Calculated properties

CuPd4O5 (Cccm) | r²SCAN+U | ΔEf -0.70 eV per atom
Ta3In5Pb2Bi5 (P4/nmm) | DFT-PBEsol | ΔEf 0.04 eV per atom
CuScTe2 (P3m1) | DFT-r2SCAN | ΔEf -0.90 eV per atom
Na15Sc2Se3 (R-3m, no. 166) | DFT-r2SCAN | ΔEf -0.54 eV per atom
BiNF (R3m), no spin | r²SCAN+rVV10 | ΔEf -0.46 eV per atom
YBiFe6(BO3)8 (P2, no. 3) | r²SCAN+U | ΔEf -2.33 eV per atom
KTlSe (Pbcm, no. 57) | r²SCAN+rVV10 | ΔEf -0.90 eV per atom
CuHg2InTe4 (I-42m, no. 121) | DFT-HSE06 | ΔEf -0.35 eV per atom
Mg4NiO5 (P63/mmc) | r²SCAN+U | ΔEf -2.65 eV per atom
Mn2TiO6 (Pnnm, no. 58) | r²SCAN+U | ΔEf -2.32 eV per atom
Pt2TiO4 (I41/amd, no. 141) | r²SCAN+U | ΔEf -1.48 eV per atom
Os4Ge3Si (R3) | DFT-r2SCAN | ΔEf 0.01 eV per atom
ScTiB4 (P6/mmm, no. 191) | DFT-r2SCAN | ΔEf -1.01 eV per atom
Tl2Ca2O5 (Cmc21, no. 36) | DFT-r2SCAN | ΔEf -1.89 eV per atom
WSb2O6 (Cmce, no. 64), NM calculation | DFT-r2SCAN | ΔEf -1.79 eV per atom
ZrRuOsSn (F-43m, no. 216) | r²SCAN+rVV10 | ΔEf -0.49 eV per atom
ZrSn3O8 (P2/m) | DFT-r2SCAN | ΔEf -2.32 eV per atom
CoBe4Al (F-43m, no. 216) | DFT-r2SCAN | ΔEf -0.33 eV per atom
Zr3MnFe8 (R3m, no. 160) | DFT-r2SCAN | ΔEf -0.17 eV per atom
Sn5S6 (C2/m, no. 12) | r²SCAN+rVV10 | ΔEf -0.43 eV per atom
Zn3TiSn2N6 (Pmc21, no. 26) | DFT-r2SCAN | ΔEf -0.40 eV per atom
CsBaSb (P63/mmc, no. 194) | DFT-r2SCAN | ΔEf -0.99 eV per atom
Dy2MgTiO6 (Pm) | DFT-r2SCAN | ΔEf -3.53 eV per atom
TiRuAl2Si2 (F222, no. 22) | DFT-r2SCAN | ΔEf -0.46 eV per atom